Simulation summary

Task: estimate the r2SCAN result for an O atom (bonded to 4 In; 3.71 Å from the defect) at interstitial H (charge +1; as a hydroxyl; nearest metals In at 2.6 Å, In at 2.6 Å, In at 2.6 Å, In at 2.8 Å and In at 3.2 Å) in a-InGaO (In:Ga = 3:1) (remark: not checked against measurements; a learned potential made the glass; includes a lasting rearrangement of the glass; without the cell's charged background, about 0.2 eV higher per unit of positive charge; with the core hole its sign may differ).
Answer: initial-state O 1s core-level binding energy shift relative to the O average in the defect-free film 0.00 eV and initial-state O 1s core-level shift (CLS) from the same atom's binding energy in the pristine structure 0.12 eV

Q: What does HSE06 on r2SCAN geometries give for an In atom (bonded to 6 O; 2.97 Å from the defect) at an O vacancy holding two H (charge +2; as one H on metal and a hydroxyl; the missing O was bonded to 3 In; nearest metals In at 1.9 Å, In at 2.2 Å, In at 2.7 Å, In at 3.1 Å and In at 3.3 Å) in a-InZnO (In:Zn = 5:1) (remark: such values missed their lab check, which had only other elements; a learned potential made the glass)?
A: The nuclear quadrupole interaction constant C_Q(¹¹⁵In) is -390 MHz.

Q: What does harmonic transition-state theory on RPBE//rev-vdW-DF2 give for Al(Me-amd)Cl₂* → AlCl₂* + Me-amd* on Al/Ru-terminated RuAl(110) (Me-amd: N,N'-dimethylacetamidinate)?
A: The decadic logarithm of the forward rate coefficient in s⁻¹ at 200 °C is 8.2, the decadic logarithm of the forward rate coefficient in s⁻¹ at 300 °C is 8.8, the decadic logarithm of the forward rate coefficient in s⁻¹ at 400 °C is 9.2, the log10 of the site-normalized backward rate constant in s⁻¹ at unit coverages, 300 °C is 6.4 and the log10 of the fraction of gas-phase collisions with the surface that lead to reaction at 300 °C is -10.1.

Task: estimate the PBEsol result for W (space group Pm-3n) (A15 structure, in shear on (001) along [010], other stresses relaxed).
Answer: true stress in shear at 42% strain 22.2 GPa

Task: estimate the r2SCAN + T-matrix and Boltzmann transport result for a Li interstitial in tetragonal rutile tin dioxide (charge state +1, free-carrier scattering neglected, defect concentration 1 × 10²⁰ cm⁻³, directionally averaged) (remark: this method missed its lab check on dopants that give free carriers; the defect's scattering is probably a little low).
Answer: phonon thermal conductivity at 300 K with mean free paths limited to 20 nm by boundary scattering 10.8 W/m-K, phonon thermal conductivity at 300 K with mean free paths limited to 100 nm by boundary scattering 20.1 W/m-K and phonon thermal conductivity at 300 K with mean free paths limited to 1000 nm by boundary scattering 31.5 W/m-K

Q: What does r2SCAN ΔSCF on r2SCAN+rVV10 geometries give for a C atom (bonded to 3 H and C; 2.8 Å above the adsorbate-free surface's top heavy atom; one of 2 alike) of intact adsorbed tBuCOOH on bare TiN(100) (coverage 0.86 per nm²) (remark: not checked against measurements; at best metastable, as a reacted form is lower)?
A: The initial-state part of the C 1s shift (relative to C bonded to 3 H and C in gaseous tBuCOOH, a mean over 3 such atoms, after adding the adsorbate-free surface's work function) is -0.01 eV.

Task: estimate the r2SCAN on PBEsol geometries result for randomly distributed Ta_Cu substitutional defects in copper (Cu) (space group Fm3̄m, No. 225) (concentration of 12.0 per 100 host sites).
Answer: approximate relative contribution of copper to the PDOS at E_F 62 % and approximate relative contribution of tantalum to the PDOS at E_F 38 %

Q: What does r2SCAN with HSE06 band edges give for a Re-on-Zn substitution in ordered ZnSe₀.₂₅S₀.₇₅ (space group P4̄3m, No. 215) (ordered alloy, μ(Re) = 0 eV, μ(Zn) = 0 eV, with μ = 0 for each pure element) (remark: not checked against measurements)?
A: The charge-state +2 formation energy (E_F at the VB maximum) is 1.95 eV, the charge-state +1 formation energy (E_F at the VB maximum) is 2.70 eV, the charge-state 0 formation energy (E_F at the VB maximum) is 4.72 eV, the charge-state -1 formation energy (E_F at the VB maximum) is 7.55 eV and the midgap formation energy is 4.22 eV.